At the LDA level, rutile TiO2 with 2 Al_Ti and 1 V_O per 8-f.u. cell (lowest-energy arrangement considered, (101) film with in-plane lattice parameters fixed to those of IrO2, SG P1, axes as in ideal rutile) (remark: not checked against measurements; undoped rutile TiO2 comes out much too soft; includes local shifts around the defects) shows a mean Ti polar displacement ⟨ua⟩ of 0.034 angstrom, a mean polar off-centring of titanium along the b axis of 0.030 angstrom, an average polar shift of Ti in the c direction of 0.042 angstrom and a point-charge polarization with formal ionic charges of 11.3 μC/cm2.

According to LDA, a (001)-oriented anatase TiO2/HfO2 superlattice (1 and 1 cation planes in turn, stress-free, space group C2, the ideal anatase cell's axes a ≤ b) (remark: not checked against measurements) has a mean Ti polar displacement ⟨ua⟩ of 0.086 angstrom, a mean polar off-centring of titanium along the b axis of 0.086 angstrom and an average polar shift of Ti in the c direction of 0.000 angstrom.

At the r²SCAN+rVV10 level, rutile TiO2 with 2 Ga_Ti and 1 V_O per 16-f.u. cell (lowest-energy configuration found, relaxed to zero stress, space group Cm, parent rutile axes with a ≤ b) (remark: not checked against measurements; functionals disagree on how polar it is; undoped rutile TiO2 comes out much too soft; includes local shifts around the defects) shows a mean Ti polar displacement ⟨ua⟩ of 0.017 angstrom, a mean polar off-centring of titanium along the b axis of 0.017 angstrom and an average polar shift of Ti in the c direction of 0.030 angstrom.

At the PBEsol level, anatase TiO2 with 1 La for Ti and 1 V for Ti in 8 formula units (lowest arrangement found, stress-free, space group P1, the ideal anatase cell's axes a ≤ b) (remark: not checked against measurements; functionals give different space groups; includes local shifts around the defects) shows a mean Ti polar displacement ⟨ua⟩ of 0.062 angstrom, a mean polar off-centring of titanium along the b axis of 0.005 angstrom and an average polar shift of Ti in the c direction of 0.056 angstrom.

At the PBEsol level, anatase TiO2 with 1 Y for Ti and 1 V for Ti in 8 formula units (lowest arrangement found, stress-free, space group Cm, the ideal anatase cell's axes a ≤ b) (remark: not checked against measurements; functionals give different space groups; includes local shifts around the defects) shows a mean Ti polar displacement ⟨ua⟩ of 0.007 angstrom, a mean polar off-centring of titanium along the b axis of 0.000 angstrom and an average polar shift of Ti in the c direction of 0.018 angstrom.

According to PBEsol, SrTiO3 (perovskite, 4 f.u. cell, 3 Ba in place of Sr) (lowest arrangement found, (001) film at +2% biaxial strain, space group Pmm2, pseudocubic axes a ≤ b) (remark: not checked against measurements; for one orientation of the dopants; omits the quantum motion that keeps real SrTiO3 non-polar; includes local shifts around the defects) has a mean Ti polar displacement ⟨ua⟩ of 0.149 angstrom, a mean polar off-centring of titanium along the b axis of 0.149 angstrom and an average polar shift of Ti in the c direction of 0.000 angstrom.

At the r²SCAN+rVV10 level, SrTiO3 (perovskite, 8 f.u. cell, 7 Ba in place of Sr) (unstressed R3m structure, one quasi-random configuration, a ≤ b ≤ c in pseudocubic notation) (remark: not checked against measurements; omits the quantum motion that keeps real SrTiO3 non-polar; includes local shifts around the defects) shows a mean Ti polar displacement ⟨ua⟩ of 0.100 angstrom, a mean polar off-centring of titanium along the b axis of 0.100 angstrom and an average polar shift of Ti in the c direction of 0.100 angstrom.

According to PBEsol, rutile-structured TiO2 with Nd-for-Ti and F-for-O substitutions (1 and 1, respectively, per 8-f.u. supercell) (space group P1, lowest-energy configuration sampled, fully relaxed at zero pressure, a ≤ b in the parent rutile frame) (remark: not checked against measurements; the rutile cell is partly reconstructed; undoped rutile TiO2 comes out much too soft; includes local shifts around the defects) has a mean Ti polar displacement ⟨ua⟩ of 0.035 angstrom, a mean polar off-centring of titanium along the b axis of 0.037 angstrom and an average polar shift of Ti in the c direction of 0.002 angstrom.

At the PBEsol level, CaTiO3 (perovskite, 8 f.u. cell, 2 Hf in place of Ti) (SG P21, 1 SQS cell, unstressed, pc axes a ≤ b ≤ c) (remark: not checked against measurements; includes local shifts around the defects) shows a mean Ti polar displacement ⟨ua⟩ of 0.000 angstrom, a mean polar off-centring of titanium along the b axis of 0.000 angstrom, an average polar shift of Ti in the c direction of 0.006 angstrom and a point-charge polarization with formal ionic charges of 0.1 μC/cm2.

According to PBEsol, rutile TiO2 with 2 Sc_Ti and 1 V_O per 8-f.u. cell (most stable configuration found, (110)-oriented film, 0% in-plane biaxial strain, Imm2 symmetry, axes of the ideal rutile cell (a ≤ b)) (remark: not checked against measurements; for one orientation of the dopants; undoped rutile TiO2 comes out much too soft; includes local shifts around the defects) has a mean Ti polar displacement ⟨ua⟩ of 0.057 angstrom, a mean polar off-centring of titanium along the b axis of 0.057 angstrom, an average polar shift of Ti in the c direction of 0.000 angstrom and a point-charge polarization with formal ionic charges of 8.0 μC/cm2.

According to PBEsol, Ruddlesden-Popper Sr3Ti2O7 with 2 Ti replaced by Hf per 2 formula units (lowest arrangement found, stress-free, space group Cc, the ideal Ruddlesden-Popper cell's axes a ≤ b) (remark: not checked against measurements; includes local shifts around the defects) has a mean Ti polar displacement ⟨ua⟩ of 0.085 angstrom, a mean polar off-centring of titanium along the b axis of 0.085 angstrom and an average polar shift of Ti in the c direction of 0.061 angstrom.

At the LDA level, rutile TiO2 with 1 Sn for Ti in 8 formula units ((110) film clamped to the lattice of MoO2, space group Cm, the ideal rutile cell's axes a ≤ b) (remark: not checked against measurements; undoped rutile TiO2 comes out much too soft; includes local shifts around the defects) shows a mean Ti polar displacement ⟨ua⟩ of 0.028 angstrom, a mean polar off-centring of titanium along the b axis of 0.028 angstrom and an average polar shift of Ti in the c direction of 0.001 angstrom.

According to PBEsol, anatase-phase TiO2 in which 1 Sr and 2 Ta replace Ti atoms in a cell of 16 formula units (space group C2, fully optimized lattice, most stable atomic arrangement found, axes referred to ideal anatase with a ≤ b) (remark: not checked against measurements; includes local shifts around the defects) has a mean Ti polar displacement ⟨ua⟩ of 0.002 angstrom, a mean polar off-centring of titanium along the b axis of 0.002 angstrom, an average polar shift of Ti in the c direction of 0.000 angstrom and a point-charge polarization with formal ionic charges of 1.7 μC/cm2.

At the LDA level, TiO2 (anatase, 8 f.u.) with Y on 1 of the Ti sites and F on 1 of the O sites (lowest in energy of the configurations sampled, Cm structure relaxed to zero stress, undistorted anatase axes a ≤ b) (remark: not checked against measurements; functionals give different space groups; includes local shifts around the defects) shows a mean Ti polar displacement ⟨ua⟩ of 0.015 angstrom, a mean polar off-centring of titanium along the b axis of 0.000 angstrom and an average polar shift of Ti in the c direction of 0.056 angstrom.

At the r²SCAN+rVV10 level, rutile TiO2 with 1 Ba for Ti and 1 O vacancy in 12 formula units (lowest arrangement found, stress-free, space group P1, the ideal rutile cell's axes a ≤ b) (remark: not checked against measurements; the rutile cell is probably only metastable; the rutile cell is partly reconstructed; the rutile cell can't hold a distortion that may lower it; undoped rutile TiO2 comes out much too soft; includes local shifts around the defects) shows a mean Ti polar displacement ⟨ua⟩ of 0.021 angstrom, a mean polar off-centring of titanium along the b axis of 0.015 angstrom and an average polar shift of Ti in the c direction of 0.049 angstrom.

At the LDA level, a (111) superlattice of perovskite SrTiO3 and CaHfO3 (2 and 2 cation planes in turn, stress-free, space group R3, pseudocubic axes a ≤ b ≤ c) (remark: not checked against measurements; omits the quantum motion that keeps real SrTiO3 non-polar) shows a mean Ti polar displacement ⟨ua⟩ of 0.091 angstrom, a mean polar off-centring of titanium along the b axis of 0.091 angstrom and an average polar shift of Ti in the c direction of 0.091 angstrom.